## Al7Pd16Zr6 (Fm-3m)
r²SCAN results
net magnetic moment μ: 0.00 μB per atom

## AlGaMg (Pnma), (0 0 1) surface
r²SCAN results
work function Φ: 3.91 eV

## Cl5Cu2Li2NaSi4Sr8 (P2/m)
r2SCAN+rVV10 results
elongation of the equilibrium morphology: 1.01
degree of flatness of the equilibrium particle shape: 1.85
Wulff area fraction of the main facet family: 40 %
weighted surface energy of the Wulff shape: 0.60 J m-2
formation energy at a particle size of 5 nm: -1.133 eV atom⁻¹
sphericity of the equilibrium crystal shape: 0.86

## L21 Co2MnSn
r²SCAN results
net magnetic moment μ: 1.30 μB per atom
experiment: saturation moment per atom = 1.27 μB

## As4Ca8Cd3MgTe6 (Pm), neutral tellurium vacancy
r2SCAN+rVV10 results
ΔM_tot per vacancy: 0.00 μB

## AgGaSSe (Cc)
HSE results
formation enthalpy: -0.61 eV atom⁻¹

## Ba3Sr4Ge13 (P3), (21-31) surface
r²SCAN results
surface energy σ: 0.55 J m-2

## Fe5Ni7 (C2/m)
r²SCAN results
formation enthalpy: -0.08 eV atom⁻¹

## O6RbTaW (Pnma), (0 1 1) surface
r²SCAN results
ionisation energy: 7.27 eV

## Sb2Sr4Te (I-42d)
r2SCAN+rVV10 results
crystal density: 4.87 g/cm³
formation energy ΔEcp relative to the most competing phases: -33 meV per atom
atomization energy per atom: 3.78 eV atom⁻¹

## cubic perovskite O3PaRb
an optimally tuned hybrid (PBE-based, with a spin-orbit correction) results
min. direct gap minus Eg (optimally tuned hybrid DFT): 0.50 eV

## NbO5V (P4/nmm)
r²SCAN results
theoretical direct band gap: 2.17 eV